Computed values

Formula  Space group  Case  Method  Remark  Result
clean Si(001)-2×1, with one Sn atom just under the site  -  reaction SiH2Cl2(g) → SiHCl2* + H* (dissociative adsorption) at the two atoms of one dimer (bare Si and bare Si), 2.36 nm² cell  r²SCAN+rVV10  -  R(Si-Si) in the transition-state geometry, new bond 2.87 Å; d(H–Si) at the TS (bond formed) 1.66 Å; d(Si–H) at the TS (bond cleaved) 1.62 Å; lower-bound estimate of the transition structure's imaginary frequency 81 cm⁻¹
Ti5Si3  P63/mcm  complex of one Si atom on an Ti site and one Ti vacancy  r2SCAN  not checked against measurements; a lower path may exist; uses lower magnetic states in which it wasn't relaxed  migration volume in the basal plane 10.7 Å3; Vineyard attempt frequency in the basal plane 5.0 THz; absolute value of the imaginary vibrational frequency at the transition state for diffusion within the basal plane 3.1 THz
IrSi  Pnma  (111) face, outer planes as cut: Ir/Ir/Si/Ir at depths of 0.0/0.2/1.1/1.3 Å, axes: 5.6 × 3.3 × 6.3 Å  rev-vdW-DF2  not checked against measurements  surface energy σ (at mid-range chemical potentials) 2.39 J m-2; surface energy σ (Si-poor limit) 2.26 J m-2; surface energy σ (Si-rich limit) 2.53 J m-2
amorphous In-Ga-Zn oxide (In:Ga:Zn = 2:1:1)  -  O atom (bonded to 2 Ga and 2 Zn; 3.10 Å from the defect) at an O vacancy holding two H (charge +2; as one H on metal and a hydroxyl; the missing O was bonded to 2 Ga and 1 Zn; nearest metals Ga at 1.8 Å, Ga at 1.9 Å, Zn at 2.1 Å, Ga at 2.5 Å and Ga at 3.7 Å)  LAK on r²SCAN geometries  such values missed their lab check; a learned potential made the glass  C_Q(¹⁷O) -3.13 MHz
amorphous Ga-Zn oxide (Ga:Zn = 5:1)  -  Zn atom (bonded to 5 O; to 4 O without the defect; 3.48 Å from the defect) at interstitial H (charge -1; as a hydroxyl; nearest metals Ga at 2.5 Å, Ga at 2.6 Å, Ga at 2.6 Å, Ga at 2.7 Å and Ga at 2.8 Å)  LAK on r²SCAN geometries  such values missed their lab check; a learned potential made the glass; metals trap two of the electrons, and in HSE06 such forms are almost never as stable as charge +1  ⁶⁷Zn C_Q 15.4 MHz
bare molybdenum(110)  -  reaction RuCpEt(CO)2 → Ru(C5H5)Et(CO)* + CO* (RuCpEt(CO)2 = dicarbonyl(cyclopentadienyl)(ethyl)ruthenium), 1.12 nm² cell, gas at 10 Pa  transition-state theory on optB88-vdW//r²SCAN+rVV10  r2SCAN+rVV10 missed its lab check on sticking probabilities  log10 of the net rate per site in s⁻¹ at 150 °C, for this reaction in the absence of competing ones 4.0; log10 of the net rate per site in s⁻¹ at 250 °C, for this reaction in the absence of competing ones 3.5; log10 of the net rate per site in s⁻¹ at 350 °C, for this reaction in the absence of competing ones 3.1; log10 of the net rate per site in s⁻¹ at 450 °C, for this reaction in the absence of competing ones 2.7
Hf0.5Zr0.5O2 (polar orthorhombic Pca2₁) doped with La on 6.25% of the cation sublattice and charge-balanced by vacancies on 1.56% of O sites  -  (111) film at +2% biaxial strain, one quasi-random Hf15Zr15La2O63 cell  r²SCAN+rVV10  -  calculated density 7.923 g/cm^3; effective IR-active phonon frequency 265 cm⁻¹
clean Si(001)-2×1  -  band of the scissor of BH2 bonded to Ge (one mode per cell) at the reacting site after the step BH3(g) → BH2* + H* (at neighbouring atoms of two dimers in one row (bare Si and bare Ge)), 2.4 nm² cell  r²SCAN+rVV10  not checked against measurements; this method's intensities are noisy on Si and Ge, and weak ones by twofold or more; the product may have lower forms  IR intensity per cell with the field normal to the surface 17 km/mol
cyclic adsorbate cyclo[C(CH3)(NCH3)N(CH3)SiH] on a Co(0001) slab  -  -  rev-vdW-DF2  some starts fell apart, so it may be short-lived  total net Bader charge summed over the adsorbate atoms -0.21 e; ΔΦ_ads at an area of 0.85 nm² per adsorbate -1.37 eV; highest adsorbate normal-mode frequency (harmonic approximation) 3002 cm⁻¹
a-Al2O3 (7.2 OH/nm²)  -  reaction OH* + PhCOOH → C7H5O2* + H2O (PhCOOH = benzoic acid), 1.11 nm² cell, gas at 10 Pa  transition-state theory on rev-vdW-DF2//r²SCAN+rVV10  this method missed its lab check on sticking probabilities; a lower path may exist; an unconfirmed saddle; includes a surface proton's move; one patch of a glass that a learned potential made; the slab has a lower form; with estimated vibrations  Arrhenius activation energy at 250 °C, relative to the adsorbed state 0.48 eV; log k (base 10, k in s⁻¹) for the surface reaction from the adsorbed state at 250 °C 9.0
hydroxylated monoclinic HfO2(-111), with 2.3 terminal OH and 2.3 bridging OH per nm²  -  reaction O-H* + AlMe2(OiPr) → O-AlMe(OiPr)* + CH4 (first ligand exchange), 1.31 nm² cell  transition-state theory on rev-vdW-DF2//r²SCAN+rVV10  r2SCAN+rVV10 missed its lab check on barriers  log10 of the rate constant (s⁻¹) for reaction from the adsorbed state at 100 °C 6.4; log10 of the rate constant (s⁻¹) for reaction from the adsorbed state at 200 °C 7.8; log10 of the rate constant (s⁻¹) for reaction from the adsorbed state at 300 °C 8.7; log10 of the rate constant (s⁻¹) for reaction from the adsorbed state at 400 °C 9.4
bare Cu(111) slab  -  one impact of a neutral 35 eV Ar atom, incident along the normal, on a line that passes 0.71 Å from Cu at the top and 1.90 Å from Cu at the top, slab at 0 K, at the moment of the greatest force on the projectile  r2SCAN  not checked against measurements; one trajectory, not a mean  E_pot relative to the resting slab plus the isolated projectile 18.34 eV
dissociation of adsorbed SiI into adsorbed I and adsorbed Si on the Si-terminated NbSi2(10-12) surface  -  -  harmonic transition-state theory on RPBE//rev-vdW-DF2  a pose with a barely broken bond is lower; the saddle is mainly another motion than the bond's breaking  log10 of the forward rate constant in s⁻¹ at 200 °C 6.4; log10 of the forward rate constant in s⁻¹ at 300 °C 7.4; log10 of the forward rate constant in s⁻¹ at 400 °C 8.1
a-In–Ga–Zn–O with cation ratio In:Ga:Zn = 1:1:2  -  O vacancy (charge +1; the missing O was bonded to 2 In and 2 Zn; nearest metals Zn at 2.0 Å, In at 2.1 Å, In at 2.3 Å, Zn at 2.4 Å and In at 3.2 Å)  r2SCAN  not checked against measurements; a learned potential made the glass; this form is never the stable one in HSE06  standard deviation of the full EPR spectrum due to In, Ga and H hyperfine splittings 240.9 mT; rms EPR linewidth ΔB_rms (whole pattern, In, Ga and H hyperfine structure, top-contributing nucleus left out) 54.5 mT; participation ratio P of the spin distribution (~160-atom cell, whole cell = 1) 0.084
removal of one neutral fluorine atom from a free, rearranged TeO2F⁺ ion to leave TeO2⁺  -  -  ωB97M-V//ωB97X-D3(BJ)  not checked against measurements  0 K dissociation energy 3.38 eV
glassy InGaZnO4  -  Zn atom (neighbours O at 1.97, 2.00, 2.05 and 2.11 Å; nearest metal In at 2.98 Å; 1.86 Å from the defect) at an O vacancy (charge +2; the missing O was bonded to 1 In, 1 Ga and 2 Zn; nearest metals Zn at 1.9 Å, Ga at 2.4 Å, Zn at 2.5 Å, In at 2.6 Å and Ga at 3.4 Å)  HSE06 on r²SCAN geometries  such values missed their lab check; a learned potential made the glass; includes a lasting rearrangement of the glass  ⁶⁷Zn C_Q -13.5 MHz; electric field gradient asymmetry parameter 0.46